| Compound | Space group | System | Theory | Remark | Result |
|---|---|---|---|---|---|
| TiVAl2 | P4/mmm | (110) surface, 7.7 Å film | DFT-PBEsol | - | density of states within about 0.2 eV of the Fermi level 0.898 states/eV per atom |
| Hf₃Si | - | (100)-cut slab, ~11 Å thick, outermost Hf replaced by Mn | DFT-HSE06 | - | density of states within about 0.2 eV of the Fermi level 0.437 states/eV per atom; spin polarisation near the Fermi level -7.08 %; largest spin moment on one atom 4.248 μB |
| orthorhombic PtAu₅ | Cmmm, no. 65 | - | DFT-PBEsol | - | density of states within about 0.2 eV of the Fermi level 0.324 states/eV per atom |
| orthorhombic MoRu₂Ni | Imm2, no. 44 | (100) face, film 6.8 angstroms in thickness | r²SCAN+rVV10 | - | density of states within about 0.2 eV of the Fermi level 1.332 states/eV per atom |
| B1 ScAs | - | - | DFT-PBEsol | - | density of states within about 0.2 eV of the Fermi level 0.139 states/eV per atom |
| ZrRuSb | F-43m | (110) surface, 15.5 Å film | DFT-r2SCAN | - | density of states within about 0.2 eV of the Fermi level 1.035 states/eV per atom |
| Hf2ZrNi | P4/mmm | (110) surface, 6.7 Å film | WC | - | density of states within about 0.2 eV of the Fermi level 1.267 states/eV per atom |
| SrAuBi | P-6m2 | (11-20) surface, 14.3 Å film | DFT-r2SCAN | - | density of states within about 0.2 eV of the Fermi level 0.266 states/eV per atom |
| orthorhombic Sr₂IrAuIn₄ | Amm2, no. 38 | (010) face, film 4.5 angstroms in thickness | DFT-PBEsol | doubtful | density of states within about 0.2 eV of the Fermi level 0.590 states/eV per atom |
| VRu3 | P63/mmc | (10-10) surface, 9.3 Å film | DFT-PBEsol | - | density of states within about 0.2 eV of the Fermi level 1.165 states/eV per atom |
| monoclinic TaSn₃SSe₇ | Pm, no. 6 | free-standing 2D crystal, 1L nanosheet | optB88-vdW | - | density of states within about 0.2 eV of the Fermi level 0.160 states/eV per atom |
| trigonal Ta₂CSeTe | P3m1, no. 156 | - | rev-vdW-DF2 | - | density of states within about 0.2 eV of the Fermi level 0.199 states/eV per atom |
| MgY2Se3 | - | (001) film, about 9 Å thick (on the ordered crystal's own axes), with Lu for the outermost Y | SG4 | - | density of states within about 0.2 eV of the Fermi level 0.568 states/eV per atom |
| hexagonal HfTe | P-6m2, no. 187 | - | r²SCAN+SOC | - | density of states within about 0.2 eV of the Fermi level 0.117 states/eV per atom |
| MgCu₅ | - | (110)-cut slab, approx. thickness: 10 Å, orientation: {311} (parent cubic basis), substitution: Ag for outermost Cu | DFT-r2SCAN | - | density of states within about 0.2 eV of the Fermi level 0.307 states/eV per atom |
| orthorhombic SmAsTe | Pnma, no. 62 | (010) face, film 8.1 angstroms in thickness | DFT-PBEsol | - | density of states within about 0.2 eV of the Fermi level 2.965 states/eV per atom; spin polarisation near the Fermi level 98.01 %; largest spin moment on one atom 5.571 μB |